First-principles data

r²SCAN run on C12H14N4O6Zn [P-1, no. 2] (remark: doubtful) finished: hole effective mass mh* harmonically averaged over directions = 2.805 m_0
r²SCAN run on MoRb4S4 [P-43m, no. 215], +1.2% shear strain between [110] and [001] finished: hole effective mass mh* harmonically averaged over directions = 2.344 m_0, maximum local spin moment = 1.475 μB, ΔE vs. the undeformed cell = 0.126 meV per atom, stress in shear = 0.083 GPa
r²SCAN run on AuS2Cl [C2221, no. 20] finished: hole effective mass mh* harmonically averaged over directions = 1.492 m_0
GGA-PBEsol run on AlGa2B2N5 [R3m, no. 160] finished: hole effective mass mh* harmonically averaged over directions = 0.705 m_0